{"formula": "Li2CdIn", "sg": "F-43m", "xc": "DFT-r2SCAN", "shear modulus [GPa]": 25, "Young's modulus E [GPa]": 62}
{"formula": "Nb2Se2S", "sg": "P2_1/m", "xc": "r²SCAN+D4", "shear modulus [GPa]": 46, "Young's modulus E [GPa]": 117}